First-principles data

Task: estimate the r2SCAN result for TiO2-II [Pbcn] (at 600 K).
Answer: cubic-to-harmonic force ratio in percent at classical thermal displacements 20, Γ_4ph as a percentage of Γ_total for heat-carrying phonons 13 and coherences' conductivity κ_C as a percentage of total lattice thermal conductivity 27

Q: What does r2SCAN give for GeAs2O7 [P-1, No. 2] (for T = 600 K)?
A: The cubic-to-harmonic force ratio in percent at classical thermal displacements is 20, the Γ_4ph as a percentage of Γ_total for heat-carrying phonons is 24 and the coherences' conductivity κ_C as a percentage of total lattice thermal conductivity is 17.

Q: What does r2SCAN+rVV10 give for K2GeSe3 [P-1, No. 2] (for T = 300 K)?
A: The cubic-to-harmonic force ratio in percent at classical thermal displacements is 22, the Γ_4ph as a percentage of Γ_total for heat-carrying phonons is 14 and the coherences' conductivity κ_C as a percentage of total lattice thermal conductivity is 21.

Q: What does r2SCAN+rVV10 give for AlNaTe2 [I4/mcm, No. 140] (for T = 300 K)?
A: The cubic-to-harmonic force ratio in percent at classical thermal displacements is 21, the Γ_4ph as a percentage of Γ_total for heat-carrying phonons is 32 and the coherences' conductivity κ_C as a percentage of total lattice thermal conductivity is 14.

Task: estimate the r2SCAN result for Lu2O2S [P-3m1] (at 300 K).
Answer: cubic-to-harmonic force ratio in percent at classical thermal displacements 14, Γ_4ph as a percentage of Γ_total for heat-carrying phonons 4 and coherences' conductivity κ_C as a percentage of total lattice thermal conductivity 1

Q: What does r2SCAN+rVV10 give for ScP2S6 [R3, No. 146] (for T = 600 K)?
A: The cubic-to-harmonic force ratio in percent at classical thermal displacements is 28, the Γ_4ph as a percentage of Γ_total for heat-carrying phonons is 12 and the coherences' conductivity κ_C as a percentage of total lattice thermal conductivity is 11.

Q: What does r2SCAN give for Cu2La2O5 [P42/m, No. 84] (for T = 600 K)?
A: The cubic-to-harmonic force ratio in percent at classical thermal displacements is 24, the Γ_4ph as a percentage of Γ_total for heat-carrying phonons is 7 and the coherences' conductivity κ_C as a percentage of total lattice thermal conductivity is 16.

Q: What does r2SCAN+U give for Ni3Cs4F10 [Cmce, No. 64] (for T = 300 K)?
A: The cubic-to-harmonic force ratio in percent at classical thermal displacements is 27, the Γ_4ph as a percentage of Γ_total for heat-carrying phonons is 14 and the coherences' conductivity κ_C as a percentage of total lattice thermal conductivity is 29.

Q: What does r2SCAN+rVV10 give for NdKTe2 [R-3m, No. 166] (for T = 300 K)?
A: The cubic-to-harmonic force ratio in percent at classical thermal displacements is 23, the Γ_4ph as a percentage of Γ_total for heat-carrying phonons is 12 and the coherences' conductivity κ_C as a percentage of total lattice thermal conductivity is 3.

Q: What does r2SCAN give for L12 Cu3Pd [Pm-3m, No. 221] (for T = 600 K)?
A: The cubic-to-harmonic force ratio in percent at classical thermal displacements is 27, the Γ_4ph as a percentage of Γ_total for heat-carrying phonons is 19 and the coherences' conductivity κ_C as a percentage of total lattice thermal conductivity is 8.

Task: estimate the r2SCAN result for YKP4O12 [C2/c, No. 15] (for T = 600 K).
Answer: cubic-to-harmonic force ratio in percent at classical thermal displacements 18, Γ_4ph as a percentage of Γ_total for heat-carrying phonons 28 and coherences' conductivity κ_C as a percentage of total lattice thermal conductivity 59

Q: What does r2SCAN+rVV10 give for ordered TlTe0.5S1.5 [Pnma, No. 62] (for T = 300 K)?
A: The cubic-to-harmonic force ratio in percent at classical thermal displacements is 22, the Γ_4ph as a percentage of Γ_total for heat-carrying phonons is 16 and the coherences' conductivity κ_C as a percentage of total lattice thermal conductivity is 23.